{"compound": "heavily doped GaAs (F-43m) with 3.7% substitution of As by Te ([Te] = 8.1×10²⁰ cm⁻³)", "system": "periodic neutral impurities, r2SCAN lattice of the undoped host, spin-orbit coupling neglected", "method": "r2SCAN", "remark": "not checked against measurements", "CBM-referenced L-valley energy of the dopant-free host [eV]": 0.410, "doping-induced change in the conduction valley offset EL − Ec [eV]": -0.025}
{"compound": "SiGe (F-43m) at 6.25% Sn occupancy of the Si site (1.5×10²¹ Sn atoms per cm³)", "system": "ordered alloy phase, periodic dopants in the neutral charge state, undoped r2SCAN lattice vectors, spin-orbit effects omitted", "method": "HSE06 on r²SCAN geometries", "remark": "not checked against measurements", "CBM-referenced L-valley energy of the dopant-free host [eV]": 0.426, "doping-induced change in the conduction valley offset EL − Ec [eV]": 0.042}
{"compound": "GaAs (F-43m) with Cd on 3.7% of the Ga sites (8.1×10²⁰ cm⁻³)", "system": "periodic array of neutral dopants, at the undoped r2SCAN lattice, no spin-orbit coupling", "method": "HSE06 on r²SCAN geometries", "remark": "not checked against measurements", "CBM-referenced L-valley energy of the dopant-free host [eV]": 0.405, "doping-induced change in the conduction valley offset EL − Ec [eV]": 0.017}
{"compound": "heavily doped GaAs (F-43m) with 3.12% substitution of As by N ([N] = 6.9×10²⁰ cm⁻³)", "system": "periodic neutral impurities, r2SCAN lattice of the undoped host, spin-orbit coupling neglected", "method": "HSE06 on r²SCAN geometries", "remark": "not checked against measurements", "CBM-referenced L-valley energy of the dopant-free host [eV]": 0.411, "doping-induced change in the conduction valley offset EL − Ec [eV]": 0.547}
{"compound": "heavily doped GaAs (F-43m) with 1.56% substitution of Ga by Be ([Be] = 3.4×10²⁰ cm⁻³)", "system": "periodic neutral impurities, r2SCAN lattice of the undoped host, spin-orbit coupling neglected", "method": "TASK on r²SCAN geometries", "remark": "not checked against measurements", "CBM-referenced L-valley energy of the dopant-free host [eV]": 0.338, "doping-induced change in the conduction valley offset EL − Ec [eV]": -0.011}
{"compound": "heavily doped SiGe (F-43m) with 3.12% substitution of Si by In ([In] = 7.3×10²⁰ cm⁻³)", "system": "ordered alloy phase, periodic dopants in the neutral charge state, undoped r2SCAN lattice vectors, spin-orbit effects omitted", "method": "r2SCAN", "remark": "not checked against measurements", "CBM-referenced L-valley energy of the dopant-free host [eV]": 0.421, "doping-induced change in the conduction valley offset EL − Ec [eV]": 0.020}
{"compound": "SiGe (F-43m) with C on 3.12% of the Ge sites (7.3×10²⁰ cm⁻³)", "system": "ordered alloy, periodic array of neutral dopants, at the undoped r2SCAN lattice, no spin-orbit coupling", "method": "LAK on r²SCAN geometries", "remark": "not checked against measurements", "CBM-referenced L-valley energy of the dopant-free host [eV]": 0.451, "doping-induced change in the conduction valley offset EL − Ec [eV]": -0.031}
{"compound": "SiGe (F-43m) with P on 0.926% of the Ge sites (2.2×10²⁰ cm⁻³)", "system": "ordered alloy, periodic array of neutral dopants, at the undoped r2SCAN lattice, no spin-orbit coupling", "method": "TASK on r²SCAN geometries", "remark": "not checked against measurements", "CBM-referenced L-valley energy of the dopant-free host [eV]": 0.541, "doping-induced change in the conduction valley offset EL − Ec [eV]": 0.037}